Simulation summary

| Compound | Symmetry | System | Theory | Strain energy per atom [meV/atom] | Average in-plane normal stress (+ tensile, − compressive) [GPa] |
|---|---|---|---|---|---|
| Sn4Ge2Se3Te3 | P2/m | +1% biaxial strain in the (001) plane | PET-MAD-S 1.6 (machine-learned potential) | 1.191 | 0.665 |
| Cd5Se4Te | R3m, #160 | -0.5% biaxial strain in the (11-20) plane | Stillinger-Weber (force field) | 0.450 | -0.501 |
| SbAs3Te6 | P2_1/m, #11 | +3.6% biaxial strain in the (001) plane | PBEsol | 8.707 | 1.365 |
| Ag3Au8 | C2/m, #12 | +1.5% biaxial strain in the (001) plane | EAM (force field) | 2.714 | 1.657 |